{"compound": "K2GaBiO4", "space_group": "P2/m", "method": "HSE06", "enthalpy of formation [eV atom⁻¹]": -1.35}
{"compound": "IrAsSe", "space_group": "P213", "method": "PET-OMat-S (machine-learned potential)", "average volume per atom [Å^3/atom]": 18.2}